## cadmium mercury zinc telluride Cd3HgZn2Te6 (P3m1), under an applied pressure of 1.5 GPa
HSE06 results
remark: without LO-TO splitting
maximum zone-center phonon frequency (no LO-TO splitting): 195 1/cm

## Ni2CuAl3 (P-3m1)
r²SCAN results
remark: without LO-TO splitting
maximum zone-center phonon frequency (no LO-TO splitting): 345 1/cm

## Ta2V2CN (Pm)
PBEsol results
longitudinal sound velocity vl (polycrystalline): 6.254 km s⁻¹
vt (polycrystal): 3.498 km s⁻¹
Debye temperature from elastic wave velocities: 506.6 K

## Al3NP2 (Imm2)
vdW-DF2 results
lowest zone-centre optic mode frequency (negative when imaginary): 164.4 1/cm

## cobalt germanide CoGe (Pnma), constrained to the CoSi lattice
PBEsol+DMFT results
maximum PM-phase persistent d-shell moment: 0.190 μB
maximum instantaneous local moment of a d shell: 1.338 μB
quasiparticle mass renormalisation: 1.443

## lithium aluminum sulfide LiAlS2 (P6_3/mmc)
mBEEF results
cell volume per atom: 19 A^3/atom

## Sr2RhAg intermetallic (P4/mmm)
HSE06 results
cell volume per atom: 27 A^3/atom

## Ta2CrRu intermetallic (P4/mmm)
r²SCAN results
cell length a: 3.109 Å
c-axis lattice parameter: 6.257 Å
calculated density: 14.14 g/cc
average nearest-neighbor distance: 2.680 Å